Computed values

compound	system	functional	remark	result
isolated neutral V–Tl diatomic system	lowest-lying state found, classical elastic scattering, repulsive part of the interaction, vs. relative kinetic energy	scalar-relativistic MP2	not checked against measurements	diffusion cross section at 100 eV 4.79 Å²
isolated neutral Na–Cr diatomic system	lowest-lying state found, classical elastic scattering, repulsive part of the interaction, vs. relative kinetic energy	scalar-relativistic LDA	not checked against measurements	diffusion cross section at 100 eV 2.80 Å²; diffusion cross section at 300 eV 1.49 Å²; diffusion cross section at 1000 eV 0.689 Å²; diffusion cross section at 3000 eV 0.312 Å²
isolated neutral Co–Se diatomic system	lowest-lying state found, classical elastic scattering, repulsive part of the interaction, vs. relative kinetic energy	scalar-relativistic r2SCAN	not checked against measurements	diffusion cross section at 100 eV 3.61 Å²; diffusion cross section at 300 eV 2.31 Å²; diffusion cross section at 1000 eV 1.26 Å²; diffusion cross section at 3000 eV 0.632 Å²
an isolated pair of neutral Ne and Ni atoms	lowest electronic state found, classical scattering by the repulsive part of the potential, by centre-of-mass energy	scalar-relativistic Hartree-Fock	not checked against measurements	diffusion cross section at 100 eV 2.58 Å²; diffusion cross section at 300 eV 1.44 Å²; diffusion cross section at 1000 eV 0.679 Å²; diffusion cross section at 3000 eV 0.315 Å²